Simulation summary

Compound; Space group; Theory; Result
monoclinic Co₃Ni intermetallic; #10; MACE-MPA-0 (machine-learned potential); formation enthalpy 0.00 eV per atom
AgCuPtSn; F-43m; MACE-MPA-0 (machine-learned potential); atomic volume 16.9 Å³ per atom